Within rev-vdW-DF2, CH3CH2C(O)CHCCHC/Ir(211) is found to have a shortest bond from adsorbate C to surface Ir of 2.00 Å, a shortest bond from adsorbate O to surface Ir of 2.11 Å, a longest C-C bond length within the adsorbate of 1.52 Å and a C-O bond length within the adsorbate of 1.26 Å.